crystal  symmetry  case  functional  result
Sc3GaAl2N6  Pm  neutral N interstitial, 24-atom cell  r2SCAN+rVV10  calculated widest gap near the Fermi level 0.778 eV; calculated gap between filled and empty levels 0.000 eV
Mg3BN3  P63/mmc  Zn substituting for Mg (4-fold site), 16.7% Zn  DFT (LDA)  calculated widest gap near the Fermi level 1.119 eV; calculated gap between filled and empty levels 1.119 eV
MgHgO2  R-3m  Ag substituting for Hg, 1 in 13  hybrid DFT (HSE06)  calculated widest gap near the Fermi level 2.672 eV; net spin moment of the cell 1 μB; largest spin moment on one atom 0.303 μB
ordered Rb0.5Li0.5Cl  No. 129  substitutional Br on the Cl site (4-fold site), 6.25% Br doping  vdW-DF-C09  calculated widest gap near the Fermi level 4.693 eV; calculated gap between filled and empty levels 4.693 eV